First-principles data

Task: estimate the DFT (PBEsol) result for Mn substituting for Ru at the Σ3 (111)[1-10] symmetric tilt grain boundary in CsCl-type RuAl (solute coverage 6.49 atoms/nm²).
Answer: magnetic moment of the Mn solute 2.62 Bohr magnetons

Task: estimate the DFT (PBEsol) result for Mn at the Σ11 (113)[1-10] symmetric tilt grain boundary in fcc Cu (on Cu sites, solute coverage 3.14 atoms/nm²).
Answer: magnetic moment of the Mn solute 3.62 Bohr magnetons

Task: estimate the DFT-LDA result for Mn at the Σ9 (221)[1-10] symmetric tilt boundary in face-centred cubic Ir (on Ir sites, solute coverage 4.51 atoms/nm²).
Answer: magnetic moment of the Mn solute 2.38 Bohr magnetons